First-principles data

compound, symmetry, system, theory, phonon frequency at 50% of cumulative κ_lat (grain size 100 nm) [cm^-1], phonon frequency at 90% of cumulative κ_lat (grain size 100 nm) [cm^-1]
KV5Se8, Cm, at 300 K, r2SCAN, 50, 114
Sr2Mn2SnO8, C2/m, at 600 K, r²SCAN+U, 82, 268
SrAlGeF, P4/nmm, for T = 300 K, r2SCAN, 93, 264
Pr3Si2S8I, C2/c, for T = 600 K, r2SCAN, 37, 153
MnIn2SeS3, P1, for T = 300 K, r²SCAN+rVV10, 41, 78
TlSr2NbO6, P21/c, for T = 300 K, r2SCAN, 63, 294
Ni2PdTiO6, R3, at 600 K, r²SCAN+U, 101, 216
LuAgSe2, P212121, at 300 K, r2SCAN, 28, 89
Li2CrF6, P21/c, for T = 300 K, r²SCAN+U, 84, 267
cubic ZnO2, -, for T = 600 K, r2SCAN, 104, 261
Ca3Zr2SnN6, C2/m, for T = 300 K, r2SCAN, 116, 298
Ca3Ce2ZrN6, C2/m, for T = 300 K, r2SCAN, 92, 247
In2Ga3P3S3, Pmm2, for T = 300 K, r2SCAN, 75, 167
beta-SbO2, C2/c, at 600 K, r2SCAN, 87, 295
Ga2TeS2, I41md, for T = 300 K, r²SCAN+rVV10, 46, 159
Mn6SbO12, R-3, at 300 K, r²SCAN+U, 67, 223
SrVSeO6, P-31c, for T = 600 K, r2SCAN, 70, 206
Zn2SiO4-V, Imma, for T = 600 K, r2SCAN, 77, 395
MnPt3Se8, R-3m, at 300 K, r²SCAN+rVV10, 60, 105
CuIn2AsTe2, I-4m2, for T = 300 K, r²SCAN+rVV10, 49, 93
RbMnP, P4/nmm, at 600 K, r²SCAN+rVV10, 54, 131
CdAs2, P41212, for T = 300 K, r²SCAN+rVV10, 36, 100
Ag2B2Se3S, C2, for T = 300 K, r2SCAN, 59, 319
BaMg2F6, P4/mmm, for T = 300 K, r2SCAN, 90, 329